Relaxed structures from a DFT study of P on C's site at the C core of the basal 90° Shockley partial in SiC (P63mc)

They can include metastable forms and reference structures, such as a clean host or a free molecule. Learned potentials proposed many of the starting structures, and made any amorphous part.

The defect in the dipole's cell (C447PSi448, charge +1), relaxed in r2SCAN:
896
Lattice="19.5304 -20.1947 -1.4829 17.7455 20.1947 1.5496 0 0 12.3107" pbc="T T T"
Si 5.329 -2.244 -0.055
C 19.091 -17.971 -0.021
Si 20.883 -17.342 -0.014
C 15.683 -15.428 -0.009
C 20.974 -15.449 0.004
Si 17.456 -14.804 0
Si 22.762 -14.817 0.014
C 17.497 -12.912 0.017
C 22.81 -12.915 0.032
Si 15.735 -12.283 0.016
Si 21.036 -12.283 0.027
C 10.43 -10.414 0.026
C 15.739 -10.405 0.03
C 21.052 -10.39 0.04
Si 13.968 -9.792 0.031
Si 19.273 -9.763 0.038
C 8.654 -7.945 0.018
C 13.953 -7.916 0.047
Si 10.43 -7.366 0.047
Si 15.711 -7.28 0.049
C 31.813 -5.319 0.029
Si 6.943 -4.847 0.017
Si 28.181 -4.574 0.034
C 7.021 -2.958 0.003
C 33.733 -2.814 0.001
C 28.17 -2.601 -0.001
Si 31.964 -2.151 -0.019
Si 26.38 -12.301 0.052
C 26.397 -10.388 0.054
Si 24.617 -9.74 0.05
C 19.257 -7.868 0.052
C 24.617 -7.826 0.061
C 29.973 -7.825 0.051
Si 21.028 -7.232 0.059
Si 26.401 -7.173 0.064
C 10.438 -5.516 0.077
C 15.672 -5.401 0.063
C 20.978 -5.341 0.075
C 26.387 -5.254 0.076
Si 12.193 -4.891 0.054
Si 17.418 -4.744 0.069
Si 22.746 -4.692 0.085
C 12.204 -3.056 0.062
C 17.321 -2.852 0.083
C 22.631 -2.799 0.112
Si 15.542 -2.248 0.08
Si 20.808 -2.189 0.1
Si 26.229 -2.073 0.125
C 15.358 -0.359 0.084
C 20.587 -0.306 0.118
Si 13.579 0.237 0.061
Si 18.784 0.317 0.099
Si 10.526 -2.4 0.196
Si 24.049 0.371 0.183
C 25.842 -0.219 0.292
C 11.026 -0.56 0.648
C 29.617 -0.195 1.302
C 12.546 -0.529 1.412
C 8.106 -0.406 1.43
C 2.89 -0.314 1.442
Si 4.686 0.31 1.435
Si 31.405 0.385 1.428
Si 18.232 -17.334 1.519
C 18.321 -15.443 1.537
Si 14.827 -14.78 1.532
Si 20.1 -14.81 1.545
C 7.799 -5.477 1.548
C 4.43 -2.866 1.485
C 30.998 -2.76 1.533
Si 7.906 -2.311 1.519
Si 2.698 -2.213 1.479
Si 34.664 -2.187 1.534
Si 29.208 -2.051 1.5
C 34.871 -0.294 1.497
Si 36.668 0.333 1.515
C 4.902 2.198 1.47
C 31.579 2.273 1.501
Si 6.724 2.825 1.505
Si 33.352 2.88 1.518
Si 28.161 3.022 1.524
C 6.794 4.711 1.522
C 28.174 4.87 1.541
Si 29.944 5.449 1.54
C 12.203 9.773 1.548
Si 10.428 10.44 1.543
Si 15.774 10.402 1.55
C 15.8 12.305 1.533
C 21.104 12.289 1.543
Si 17.584 12.929 1.533
Si 22.876 12.893 1.549
Si 12.242 12.973 1.529
C 17.645 14.823 1.516
C 22.917 14.776 1.535
Si 14.098 15.483 1.509
Si 19.433 15.452 1.517
C 19.552 17.351 1.492
Si 17.803 17.995 1.486
C 23.64 -15.459 1.554
C 14.855 -12.898 1.551
C 20.148 -12.913 1.562
C 25.479 -12.927 1.588
Si 13.089 -12.277 1.552
Si 18.38 -12.286 1.56
Si 23.703 -12.283 1.576
C 13.089 -10.411 1.567
C 18.39 -10.399 1.574
C 23.723 -10.382 1.586
Si 11.315 -9.811 1.569
Si 16.617 -9.774 1.573
Si 21.941 -9.751 1.583
Si 27.29 -9.74 1.595
C 11.31 -7.949 1.584
C 16.598 -7.887 1.589
C 21.932 -7.849 1.596
C 27.297 -7.815 1.6
Si 7.778 -7.341 1.553
Si 13.069 -7.32 1.593
Si 18.361 -7.251 1.594
Si 23.71 -7.206 1.602
Si 29.081 -7.169 1.589
C 13.046 -5.452 1.614
C 18.31 -5.364 1.61
C 23.671 -5.308 1.619
C 29.094 -5.235 1.576
Si 9.559 -4.881 1.6
Si 14.787 -4.791 1.605
Si 20.067 -4.717 1.617
Si 30.925 -4.66 1.565
Si 25.45 -4.643 1.625
C 9.586 -3.016 1.647
C 14.715 -2.909 1.616
C 19.951 -2.825 1.637
Si 12.95 -2.359 1.595
Si 18.148 -2.21 1.63
C 17.936 -0.325 1.642
Si 16.125 0.293 1.633
C 15.933 2.185 1.614
C 21.248 2.229 1.628
C 26.426 2.392 1.632
Si 12.223 2.693 1.603
Si 17.697 2.83 1.614
Si 22.985 2.879 1.634
C 12.194 4.624 1.579
C 17.607 4.718 1.594
C 22.918 4.764 1.604
Si 8.607 5.308 1.564
Si 13.993 5.301 1.583
Si 19.373 5.362 1.596
Si 24.66 5.434 1.593
C 8.627 7.23 1.554
C 13.977 7.218 1.568
C 19.334 7.256 1.579
C 24.641 7.306 1.578
C 29.951 7.319 1.56
Si 12.196 7.859 1.562
Si 17.552 7.873 1.573
Si 22.867 7.898 1.579
Si 28.178 7.921 1.564
C 17.548 9.766 1.557
C 22.858 9.774 1.567
Si 21.089 10.399 1.56
Si 26.399 10.383 1.571
C 25.357 -2.744 1.661
Si 23.495 -2.155 1.657
C 23.223 -0.277 1.707
Si 21.425 0.338 1.662
C 10.327 2.083 1.651
Si 9.853 0.219 1.823
Si 26.623 0.547 1.874
Si 28.829 0.549 2.805
Si 7.259 0.247 2.944
C 7.011 -2.959 3.034
Si 5.309 -2.253 3.026
C 5.481 -0.349 2.977
C 32.231 -0.265 2.981
Si 2.038 0.325 2.994
Si 34.026 0.347 3.03
C 7.593 2.137 3.047
C 2.217 2.216 3.008
C 29.003 2.395 3.042
Si 4.021 2.842 3.017
Si 30.761 2.942 3.047
C 16.892 17.361 3.029
C 19.088 -17.971 3.059
Si 20.879 -17.34 3.067
C 15.683 -15.428 3.069
C 20.971 -15.448 3.083
Si 17.455 -14.804 3.077
Si 22.759 -14.814 3.094
C 17.497 -12.912 3.095
C 22.808 -12.913 3.11
Si 15.734 -12.282 3.093
Si 21.035 -12.282 3.105
Si 26.38 -12.296 3.131
C 10.429 -10.414 3.104
C 15.738 -10.404 3.109
C 21.052 -10.389 3.118
C 26.397 -10.385 3.132
Si 13.967 -9.789 3.111
Si 19.273 -9.763 3.116
Si 24.617 -9.739 3.128
C 8.654 -7.943 3.095
C 13.952 -7.914 3.128
C 19.257 -7.868 3.13
C 24.618 -7.826 3.139
C 29.973 -7.825 3.129
Si 10.425 -7.346 3.116
Si 15.709 -7.275 3.131
Si 21.028 -7.231 3.137
Si 26.401 -7.173 3.142
C 10.417 -5.486 3.137
C 15.663 -5.394 3.149
C 31.813 -5.319 3.107
Si 6.939 -4.837 3.069
Si 12.151 -4.82 3.143
Si 17.407 -4.737 3.15
Si 28.182 -4.574 3.112
C 33.733 -2.814 3.079
C 28.171 -2.601 3.077
Si 31.964 -2.151 3.059
C 15.179 -0.358 3.13
Si 13.278 0.229 3.107
C 13.184 2.125 3.132
C 34.196 2.237 3.056
Si 14.985 2.786 3.135
C 9.491 4.649 3.129
C 14.911 4.684 3.124
C 20.271 4.737 3.139
C 25.542 4.835 3.133
C 30.807 4.815 3.074
Si 11.3 5.286 3.117
Si 16.694 5.338 3.126
Si 5.908 5.361 3.06
Si 22.027 5.383 3.138
Si 27.297 5.468 3.09
C 11.301 7.211 3.1
C 16.66 7.24 3.112
C 21.993 7.271 3.12
C 27.292 7.329 3.101
Si 9.524 7.87 3.094
Si 14.875 7.861 3.104
Si 20.216 7.883 3.115
Si 25.518 7.916 3.114
C 9.534 9.791 3.083
C 14.878 9.763 3.089
C 20.207 9.769 3.1
C 25.512 9.779 3.111
Si 13.102 10.412 3.084
Si 18.436 10.401 3.092
Si 23.74 10.393 3.104
C 13.126 12.325 3.07
C 18.458 12.298 3.075
C 23.747 12.271 3.091
Si 14.919 12.941 3.068
Si 20.234 12.919 3.078
C 14.975 14.838 3.051
C 20.29 14.811 3.061
Si 22.068 15.427 3.066
Si 16.776 15.463 3.051
C 20.978 -5.34 3.153
C 26.387 -5.254 3.154
Si 22.746 -4.692 3.163
C 12.094 -2.919 3.157
C 17.29 -2.843 3.164
C 22.63 -2.798 3.19
Si 10.321 -2.366 3.239
Si 15.492 -2.238 3.158
Si 20.806 -2.188 3.178
Si 26.23 -2.073 3.203
C 20.583 -0.304 3.195
Si 18.778 0.319 3.174
C 18.603 2.21 3.154
C 23.865 2.262 3.179
Si 9.465 2.734 3.17
Si 20.355 2.851 3.161
Si 25.567 2.973 3.169
Si 24.051 0.372 3.26
C 25.844 -0.218 3.369
C 9.743 -0.544 3.581
C 8.222 -0.552 4.278
C 29.618 -0.195 4.38
C 2.877 -0.315 4.539
Si 4.673 0.307 4.524
Si 31.406 0.384 4.506
C 17.986 19.89 4.54
Si 18.231 -17.333 4.599
C 23.638 -15.456 4.632
C 18.32 -15.443 4.615
Si 14.827 -14.78 4.61
Si 20.098 -14.809 4.623
C 14.853 -12.898 4.629
C 20.147 -12.912 4.64
Si 13.088 -12.276 4.629
Si 18.379 -12.285 4.637
C 13.087 -10.409 4.644
Si 11.314 -9.804 4.643
Si 7.771 -7.342 4.627
C 7.786 -5.48 4.619
Si 30.925 -4.66 4.643
C 4.426 -2.876 4.569
C 30.998 -2.76 4.61
Si 7.872 -2.389 4.574
Si 2.696 -2.214 4.562
Si 34.663 -2.188 4.613
Si 29.208 -2.051 4.577
C 34.868 -0.294 4.577
Si 36.664 0.332 4.597
C 4.893 2.198 4.557
C 31.58 2.273 4.579
Si 6.723 2.806 4.577
Si 33.352 2.879 4.596
Si 28.161 3.022 4.602
C 6.792 4.704 4.601
C 28.174 4.87 4.618
Si 29.944 5.449 4.618
C 8.625 7.233 4.637
C 13.984 7.229 4.646
C 29.951 7.318 4.637
Si 12.198 7.859 4.638
Si 17.552 7.873 4.648
Si 28.178 7.921 4.642
C 12.203 9.773 4.624
C 17.548 9.766 4.632
C 22.857 9.772 4.643
Si 10.428 10.44 4.62
Si 15.773 10.402 4.625
Si 21.089 10.398 4.636
Si 26.4 10.385 4.649
C 15.799 12.305 4.609
C 21.103 12.287 4.62
Si 17.583 12.928 4.611
Si 22.874 12.893 4.626
Si 12.242 12.973 4.606
C 17.643 14.822 4.594
C 22.913 14.774 4.61
Si 14.098 15.483 4.586
Si 19.431 15.451 4.596
C 19.548 17.35 4.573
Si 17.8 17.994 4.566
C 25.477 -12.924 4.664
Si 23.702 -12.281 4.654
C 18.39 -10.398 4.651
C 23.723 -10.381 4.664
Si 16.617 -9.773 4.651
Si 21.941 -9.75 4.661
Si 27.29 -9.739 4.673
C 11.305 -7.938 4.654
C 16.598 -7.885 4.666
C 21.932 -7.849 4.673
C 27.298 -7.814 4.678
Si 13.062 -7.303 4.662
Si 18.361 -7.249 4.67
Si 23.71 -7.206 4.68
Si 29.081 -7.168 4.666
C 13.028 -5.425 4.68
C 18.308 -5.361 4.685
C 23.672 -5.308 4.696
C 29.095 -5.235 4.653
Si 9.551 -4.902 4.686
Si 14.765 -4.763 4.683
Si 20.065 -4.715 4.693
Si 25.451 -4.643 4.702
C 14.659 -2.869 4.699
C 19.944 -2.822 4.71
C 25.358 -2.744 4.738
Si 12.873 -2.269 4.714
Si 18.136 -2.206 4.699
Si 23.496 -2.155 4.733
C 12.526 -0.39 4.748
C 17.902 -0.322 4.695
Si 16.069 0.295 4.679
Si 21.427 0.339 4.736
C 10.475 2.103 4.724
C 15.916 2.187 4.675
C 21.249 2.23 4.703
C 26.426 2.392 4.71
Si 12.278 2.758 4.686
Si 17.689 2.828 4.683
Si 22.986 2.879 4.711
C 12.222 4.661 4.659
C 17.603 4.717 4.669
C 22.918 4.764 4.681
Si 8.604 5.309 4.653
Si 14.009 5.321 4.66
Si 19.372 5.361 4.672
Si 24.66 5.434 4.67
C 19.334 7.255 4.655
C 24.641 7.306 4.655
Si 22.867 7.898 4.656
C 9.56 -3.065 4.753
C 23.225 -0.277 4.783
Si 10.663 0.209 4.95
Si 26.623 0.547 4.952
Si 7.456 0.221 5.875
Si 28.829 0.549 5.882
C 5.589 -0.351 6.008
C 19.087 -17.97 6.138
Si 20.878 -17.339 6.145
C 15.682 -15.427 6.146
Si 6.937 -4.851 6.149
C 7.01 -2.976 6.125
Si 5.325 -2.251 6.095
Si 31.964 -2.151 6.137
C 32.23 -0.265 6.06
Si 2.031 0.326 6.075
Si 34.025 0.347 6.11
C 7.656 2.123 6.086
C 2.214 2.218 6.089
C 34.195 2.237 6.135
C 29.003 2.395 6.119
Si 4.019 2.846 6.092
Si 30.761 2.942 6.125
Si 5.906 5.364 6.131
C 13.126 12.326 6.147
Si 14.919 12.941 6.145
C 14.975 14.838 6.129
C 20.288 14.808 6.14
Si 22.067 15.421 6.144
Si 16.775 15.462 6.13
C 16.89 17.361 6.109
C 20.971 -15.447 6.161
Si 17.454 -14.803 6.155
Si 22.759 -14.814 6.171
C 17.496 -12.911 6.173
C 22.807 -12.912 6.188
Si 15.733 -12.281 6.171
Si 21.035 -12.282 6.183
Si 26.382 -12.3 6.208
C 10.429 -10.412 6.18
C 15.737 -10.403 6.185
C 21.052 -10.389 6.196
C 26.398 -10.388 6.21
Si 13.965 -9.786 6.184
Si 19.273 -9.762 6.193
Si 24.618 -9.74 6.206
C 8.653 -7.945 6.17
C 13.949 -7.907 6.196
C 19.258 -7.867 6.206
C 24.618 -7.826 6.217
C 29.973 -7.823 6.206
Si 10.426 -7.353 6.196
Si 15.707 -7.269 6.203
Si 21.028 -7.231 6.213
Si 26.401 -7.173 6.219
C 10.42 -5.499 6.221
C 15.659 -5.385 6.217
C 20.979 -5.34 6.228
C 26.387 -5.254 6.231
C 31.813 -5.318 6.185
Si 12.153 -4.824 6.225
Si 17.407 -4.735 6.223
Si 22.746 -4.691 6.239
Si 28.182 -4.574 6.19
C 17.293 -2.842 6.236
C 33.733 -2.814 6.157
C 28.171 -2.601 6.154
Si 15.5 -2.229 6.233
Si 20.806 -2.187 6.25
C 15.257 -0.344 6.237
Si 18.773 0.32 6.234
C 13.235 2.164 6.226
C 18.6 2.212 6.224
Si 9.529 2.705 6.229
Si 15.014 2.811 6.218
Si 20.354 2.851 6.234
Si 25.566 2.973 6.246
C 9.514 4.634 6.201
C 14.928 4.703 6.203
C 20.271 4.737 6.215
C 25.541 4.835 6.21
C 30.807 4.815 6.152
Si 11.313 5.296 6.196
Si 16.704 5.348 6.205
Si 22.027 5.383 6.215
Si 27.297 5.468 6.168
C 11.304 7.218 6.179
C 16.667 7.247 6.19
C 21.993 7.271 6.197
C 27.292 7.329 6.178
Si 9.526 7.874 6.173
Si 14.881 7.868 6.182
Si 20.216 7.883 6.192
Si 25.518 7.916 6.191
C 9.535 9.793 6.161
C 14.879 9.767 6.167
C 20.206 9.768 6.177
C 25.512 9.779 6.187
Si 13.103 10.414 6.161
Si 18.436 10.401 6.169
Si 23.739 10.39 6.181
C 18.457 12.297 6.153
C 23.744 12.267 6.168
Si 20.233 12.917 6.156
C 12.095 -2.935 6.257
C 22.631 -2.798 6.265
Si 10.334 -2.395 6.32
Si 26.23 -2.073 6.28
C 20.58 -0.304 6.261
Si 13.435 0.272 6.252
Si 24.051 0.372 6.336
C 23.864 2.262 6.256
C 25.843 -0.218 6.447
C 9.903 -0.555 6.638
C 8.316 -0.543 7.29
C 29.616 -0.195 7.458
C 4.437 -2.871 7.645
Si 7.905 -2.383 7.641
Si 2.706 -2.213 7.636
C 2.909 -0.314 7.599
Si 4.72 0.306 7.556
Si 31.404 0.385 7.584
C 4.916 2.199 7.618
Si 6.747 2.82 7.611
Si 17.8 17.994 7.646
C 17.981 19.891 7.623
Si 18.23 -17.332 7.676
C 23.643 -15.46 7.705
C 18.319 -15.442 7.693
Si 14.827 -14.78 7.688
Si 20.098 -14.808 7.701
C 14.854 -12.898 7.706
C 20.147 -12.912 7.718
C 25.479 -12.931 7.74
Si 13.089 -12.276 7.706
Si 18.379 -12.285 7.715
Si 23.704 -12.284 7.731
C 13.088 -10.41 7.719
C 18.39 -10.398 7.728
C 23.724 -10.382 7.741
Si 11.315 -9.808 7.721
Si 16.617 -9.773 7.726
Si 21.941 -9.751 7.738
C 11.308 -7.943 7.733
C 16.598 -7.885 7.738
Si 7.774 -7.349 7.705
Si 13.067 -7.311 7.737
Si 18.362 -7.249 7.745
Si 29.081 -7.168 7.744
C 7.793 -5.489 7.696
C 29.094 -5.235 7.731
Si 30.924 -4.66 7.72
C 30.997 -2.76 7.688
Si 34.663 -2.188 7.692
Si 29.208 -2.051 7.655
C 34.868 -0.294 7.657
Si 36.664 0.333 7.677
C 31.579 2.273 7.657
Si 33.351 2.88 7.674
Si 28.161 3.021 7.679
C 6.801 4.71 7.662
C 12.235 4.673 7.74
C 17.612 4.724 7.748
C 28.174 4.87 7.696
Si 8.617 5.301 7.721
Si 14.021 5.331 7.739
Si 24.66 5.434 7.748
Si 29.943 5.449 7.695
C 8.63 7.228 7.712
C 13.989 7.237 7.724
C 19.337 7.258 7.734
C 24.641 7.306 7.733
C 29.951 7.318 7.715
Si 12.201 7.864 7.716
Si 17.556 7.877 7.726
Si 22.867 7.897 7.734
Si 28.178 7.922 7.718
C 12.204 9.776 7.703
C 17.549 9.769 7.711
C 22.857 9.771 7.721
Si 10.429 10.442 7.698
Si 15.774 10.404 7.704
Si 21.088 10.397 7.714
Si 26.399 10.384 7.725
C 15.799 12.306 7.688
C 21.101 12.285 7.698
Si 17.583 12.928 7.689
Si 22.873 12.888 7.703
Si 12.242 12.974 7.684
C 17.643 14.822 7.673
C 22.912 14.767 7.689
Si 19.431 15.45 7.675
Si 14.098 15.483 7.664
C 19.547 17.348 7.655
Si 27.291 -9.739 7.751
C 21.932 -7.849 7.75
C 27.297 -7.814 7.755
Si 23.71 -7.206 7.757
C 13.04 -5.437 7.752
C 18.311 -5.362 7.757
C 23.672 -5.308 7.773
Si 9.558 -4.911 7.768
Si 14.776 -4.767 7.759
Si 20.068 -4.717 7.768
Si 25.451 -4.643 7.78
C 9.58 -3.071 7.846
C 14.684 -2.873 7.775
C 19.954 -2.824 7.785
C 25.357 -2.744 7.815
Si 12.909 -2.274 7.79
Si 18.152 -2.207 7.772
Si 23.495 -2.155 7.809
C 12.637 -0.385 7.83
C 17.947 -0.322 7.772
Si 16.146 0.303 7.759
Si 21.424 0.339 7.809
C 10.52 2.088 7.807
C 15.942 2.196 7.758
C 21.246 2.23 7.78
C 26.426 2.392 7.788
Si 12.316 2.775 7.77
Si 17.704 2.836 7.762
Si 22.984 2.879 7.788
C 22.917 4.764 7.758
Si 19.377 5.365 7.75
C 23.222 -0.277 7.858
Si 10.808 0.202 8.025
Si 26.622 0.547 8.03
Si 7.406 0.318 8.8
Si 28.828 0.549 8.961
C 5.605 -0.346 9.066
C 32.229 -0.264 9.137
Si 2.055 0.326 9.144
C 7.662 2.166 9.137
C 19.09 -17.97 9.212
Si 20.883 -17.34 9.218
C 15.683 -15.427 9.224
C 20.973 -15.448 9.237
Si 17.455 -14.803 9.233
Si 22.762 -14.817 9.246
Si 15.734 -12.283 9.248
Si 6.941 -4.862 9.218
C 7.026 -2.982 9.192
C 33.732 -2.814 9.235
C 28.17 -2.601 9.232
Si 5.34 -2.251 9.168
Si 31.963 -2.151 9.215
Si 34.024 0.348 9.187
C 2.224 2.217 9.161
C 34.195 2.237 9.212
C 29.002 2.395 9.197
Si 4.03 2.841 9.159
Si 30.76 2.942 9.203
C 30.807 4.815 9.23
Si 5.912 5.355 9.204
Si 27.296 5.468 9.245
Si 9.527 7.874 9.248
C 9.536 9.793 9.238
C 14.88 9.769 9.246
Si 13.103 10.415 9.24
Si 18.436 10.401 9.248
C 13.126 12.326 9.226
C 18.458 12.298 9.231
C 23.744 12.265 9.246
Si 14.919 12.941 9.224
Si 20.234 12.917 9.234
C 14.975 14.838 9.207
C 20.291 14.809 9.218
Si 22.07 15.423 9.22
Si 16.776 15.462 9.208
C 16.89 17.361 9.188
C 17.497 -12.912 9.25
C 22.809 -12.915 9.265
Si 21.036 -12.283 9.26
Si 26.382 -12.301 9.283
C 10.429 -10.413 9.258
C 15.74 -10.406 9.262
C 21.052 -10.39 9.273
C 26.397 -10.388 9.287
Si 13.968 -9.792 9.26
Si 19.274 -9.763 9.27
Si 24.617 -9.74 9.283
C 8.654 -7.942 9.251
C 13.955 -7.918 9.27
C 19.257 -7.868 9.283
C 24.618 -7.826 9.294
C 29.973 -7.824 9.284
Si 10.431 -7.359 9.276
Si 15.711 -7.275 9.278
Si 21.028 -7.232 9.29
Si 26.401 -7.173 9.297
C 10.433 -5.503 9.301
C 15.67 -5.393 9.29
C 20.979 -5.341 9.305
C 26.387 -5.254 9.309
C 31.813 -5.318 9.263
Si 12.177 -4.847 9.299
Si 17.417 -4.739 9.298
Si 22.747 -4.692 9.317
Si 28.181 -4.574 9.267
C 12.146 -2.965 9.328
C 17.317 -2.847 9.31
C 22.633 -2.799 9.343
Si 15.537 -2.233 9.304
Si 20.81 -2.189 9.328
C 15.341 -0.345 9.301
C 20.591 -0.305 9.343
Si 13.549 0.273 9.307
Si 18.792 0.319 9.318
C 13.263 2.165 9.309
C 18.605 2.212 9.308
C 23.863 2.262 9.334
Si 9.56 2.699 9.301
Si 15.034 2.819 9.3
Si 20.357 2.851 9.315
Si 25.565 2.973 9.324
C 9.524 4.629 9.277
C 14.937 4.708 9.282
C 20.272 4.738 9.294
C 25.541 4.835 9.288
Si 11.319 5.3 9.274
Si 16.711 5.353 9.283
Si 22.028 5.384 9.294
C 11.306 7.221 9.257
C 16.669 7.25 9.268
C 21.994 7.271 9.276
C 27.292 7.33 9.255
Si 14.883 7.871 9.261
Si 20.217 7.884 9.271
Si 25.518 7.916 9.269
C 20.207 9.768 9.256
C 25.512 9.78 9.266
Si 23.739 10.389 9.259
Si 10.403 -2.434 9.4
Si 26.228 -2.073 9.358
Si 24.047 0.371 9.414
C 25.84 -0.219 9.524
C 10.18 -0.569 9.721
P 8.484 -0.461 10.455
C 29.616 -0.195 10.536
Si 4.744 0.311 10.64
C 4.446 -2.862 10.719
Si 2.71 -2.21 10.711
Si 29.207 -2.051 10.733
C 2.926 -0.313 10.673
C 34.87 -0.293 10.731
Si 36.668 0.334 10.749
Si 31.404 0.385 10.662
C 4.917 2.196 10.692
C 31.579 2.273 10.735
Si 6.741 2.802 10.697
C 6.803 4.698 10.74
Si 14.097 15.483 10.742
C 19.553 17.351 10.73
Si 17.804 17.995 10.722
C 17.996 19.891 10.696
Si 18.232 -17.333 10.752
C 23.644 -15.462 10.783
C 18.321 -15.443 10.77
Si 14.827 -14.78 10.765
Si 20.1 -14.81 10.778
C 14.855 -12.898 10.784
C 20.148 -12.913 10.795
C 25.48 -12.932 10.816
Si 13.09 -12.277 10.784
Si 18.38 -12.286 10.792
Si 23.705 -12.285 10.808
C 13.09 -10.411 10.798
C 18.391 -10.399 10.806
C 23.724 -10.383 10.819
Si 11.316 -9.811 10.8
Si 16.617 -9.775 10.804
Si 21.941 -9.752 10.816
Si 27.29 -9.74 10.828
C 11.311 -7.948 10.813
C 16.598 -7.888 10.817
C 21.932 -7.85 10.828
C 27.297 -7.815 10.833
Si 7.777 -7.338 10.787
Si 13.075 -7.329 10.811
Si 18.362 -7.251 10.823
Si 23.71 -7.206 10.835
Si 29.08 -7.168 10.822
C 7.801 -5.463 10.784
C 13.059 -5.468 10.821
C 18.313 -5.365 10.837
C 29.094 -5.235 10.809
Si 14.792 -4.784 10.834
Si 20.07 -4.718 10.847
Si 30.924 -4.66 10.798
C 14.73 -2.894 10.844
C 30.997 -2.76 10.766
Si 7.905 -2.556 10.762
Si 34.664 -2.187 10.768
C 12.824 -0.412 10.841
Si 16.168 0.298 10.846
C 15.942 2.191 10.846
Si 12.326 2.778 10.848
Si 17.705 2.834 10.846
Si 33.351 2.88 10.752
Si 28.161 3.021 10.757
C 12.237 4.673 10.818
C 17.611 4.723 10.828
C 22.917 4.763 10.837
C 28.174 4.87 10.773
Si 8.613 5.306 10.79
Si 14.021 5.33 10.816
Si 19.377 5.364 10.83
Si 24.66 5.434 10.826
Si 29.943 5.449 10.773
C 8.628 7.23 10.784
C 13.989 7.236 10.801
C 19.336 7.257 10.812
C 24.641 7.306 10.811
C 29.951 7.319 10.792
Si 12.201 7.863 10.795
Si 17.555 7.877 10.806
Si 22.867 7.898 10.812
Si 28.178 7.921 10.796
C 12.204 9.776 10.781
C 17.549 9.768 10.79
C 22.857 9.773 10.801
Si 10.429 10.441 10.776
Si 15.774 10.403 10.784
Si 21.088 10.398 10.793
Si 26.399 10.384 10.805
C 15.8 12.306 10.766
C 21.103 12.286 10.777
Si 17.584 12.929 10.767
Si 22.874 12.888 10.781
Si 12.242 12.974 10.762
C 17.645 14.823 10.751
C 22.914 14.768 10.767
Si 19.434 15.452 10.752
C 23.671 -5.309 10.852
Si 9.59 -4.92 10.858
Si 25.45 -4.643 10.858
C 9.642 -3.067 10.944
C 19.958 -2.826 10.865
C 25.357 -2.744 10.894
Si 12.973 -2.31 10.854
Si 18.16 -2.211 10.854
Si 23.495 -2.155 10.889
C 17.962 -0.325 10.858
C 23.222 -0.278 10.939
Si 21.424 0.338 10.893
C 10.536 2.072 10.904
C 21.247 2.229 10.86
C 26.425 2.392 10.865
Si 22.985 2.878 10.867
Si 26.621 0.547 11.107
Si 11.094 0.203 11.15
Si 28.828 0.549 12.038
C 5.583 -0.339 12.178
C 32.231 -0.265 12.214
Si 2.049 0.326 12.214
C 2.223 2.217 12.236
Si 4.029 2.84 12.239
Si 7.368 0.346 12.293
Si 34.026 0.347 12.263
C 7.626 2.189 12.261
C 34.196 2.237 12.289
C 29.002 2.395 12.275
Si 30.76 2.942 12.28
C 9.505 4.647 12.339
C 30.807 4.815 12.307
Si 11.306 5.294 12.348
Si 5.913 5.353 12.282
Si 27.297 5.468 12.323
C 11.303 7.216 12.334
C 16.665 7.245 12.346
C 27.293 7.329 12.333
Si 9.525 7.872 12.324
Si 14.878 7.864 12.341
Si 20.217 7.883 12.349
Si 25.518 7.916 12.346
C 9.535 9.791 12.315
C 14.878 9.765 12.325
C 20.207 9.769 12.334
C 25.513 9.779 12.343
Si 13.103 10.413 12.318
Si 18.437 10.401 12.327
Si 23.741 10.392 12.337
C 13.126 12.325 12.303
C 18.459 12.299 12.309
C 23.748 12.272 12.325
Si 14.919 12.941 12.302
Si 20.236 12.919 12.311
C 14.975 14.838 12.285
C 20.295 14.812 12.295
Si 22.075 15.427 12.298
Si 16.776 15.463 12.285
C 16.891 17.361 12.263
C 13.239 2.129 12.393
C 18.604 2.21 12.39
C 23.864 2.262 12.412
Si 9.506 2.731 12.369
Si 15.017 2.806 12.385
Si 20.356 2.85 12.395
Si 25.566 2.973 12.402
C 14.925 4.696 12.361
C 20.272 4.737 12.373
C 25.541 4.835 12.366
Si 16.703 5.346 12.363
Si 22.027 5.383 12.372
C 21.993 7.271 12.354
C 17.993 19.891 13.769
